First-principles data

TASK run on AlBiO3 (C2/m) finished: harmonic average of the effective mass of holes over crystal directions = 1.783 mₑ, median of the energy distribution of optical transitions = 8.082 eV